Calculated properties

Compound & Symmetry & System & Functional & Remark & Surface energy [J/m²] \\
\hline
tetragonal Mo₂MnB₂ & P4/mbm, No. 127 & (100) surface plane & r²SCAN+rVV10 & - & 3.53 \\
Rh3O4F & Cm & (40-1) surface & r2SCAN meta-GGA & may be polar & 0.80 \\
monoclinic SrFeAlTiN₂ & P2₁/m, No. 11 & (101) surface plane & DFT (PBEsol) & - & 1.14 \\
rhombohedral Fe₈Al & R-3, No. 148 & (10-10) surface plane & r2SCAN meta-GGA & - & 2.42 \\
tetragonal Mn₂NiCu & I4/mmm, No. 139 & (112) surface plane & r2SCAN meta-GGA & - & 1.80 \\
tetragonal PBr₅ & P4/nmm, No. 129 & (001) surface plane & r²SCAN+rVV10 & - & 0.11 \\
orthorhombic Mg₂SiO₄ & Cmc2₁, No. 36 & (130) surface plane & r2SCAN meta-GGA & - & 0.88 \\
Nb4Mn4Fe9Os3Ge4 & R3 & (0001) surface & r²SCAN+rVV10 & - & 2.47 \\
triclinic Sr₂FeRuO₆ & P1, No. 1 & (1-11) surface plane & r2SCAN meta-GGA & may be polar & 1.36 \\
cubic Ca₃TbAlTi₃O₁₂ & Ia-3, No. 206 & (110) surface plane & r2SCAN meta-GGA & - & 1.33 \\
hexagonal GaSnSb & P6₃mc, No. 186 & (11-22) surface plane & r²SCAN+rVV10 & - & 0.70 \\
monoclinic K₂Se₂O₇ & C2, No. 5 & (021) surface plane & r2SCAN meta-GGA & - & 0.18 \\
hexagonal TiCrAs & P-62m, No. 189 & (20-21) surface plane & r2SCAN meta-GGA & - & 1.45 \\
monoclinic NiTi₃N₄ & P2₁/m, No. 11 & (001) surface plane & r2SCAN meta-GGA & - & 1.16 \\
triclinic K₈Pb₂O₇(O₂) & P1, No. 1 & (101) surface plane & r2SCAN meta-GGA & - & 0.34 \\
tetragonal Mn₃Ga₂ & I4/mmm, No. 139 & (105) surface plane & r2SCAN meta-GGA & - & 1.20 \\
triclinic Rb₃K₁₁(Se₃)(PO₄)₄ & P1, No. 1 & (10-1) surface plane & r2SCAN meta-GGA & - & 0.26 \\
trigonal Mo₂C & P-31m, No. 162 & (21-31) surface plane & r2SCAN meta-GGA & - & 2.90 \\
tetragonal KCo₂S₂ & I4/mmm, No. 139 & (103) surface plane & r2SCAN meta-GGA & - & 0.46 \\
orthorhombic Ta₄Mn₅CoAl₂ & Amm2, No. 38 & (211) surface plane & r2SCAN meta-GGA & - & 2.71 \\
tetragonal Fr₂SrCdAt₆ & I4/m, No. 87 & (114) surface plane & r²SCAN+rVV10 & - & 0.24 \\
orthorhombic Fe₂CoIr₃ & Cmmm, No. 65 & (111) surface plane & r2SCAN meta-GGA & - & 2.65 \\
rhombohedral Fe₉Si & R-3m, No. 166 & (10-10) surface plane & r2SCAN meta-GGA & - & 2.56 \\
trigonal Eu₂LuS₃ & P-3m1, No. 164 & (10-13) surface plane & r2SCAN meta-GGA & - & 0.72 \\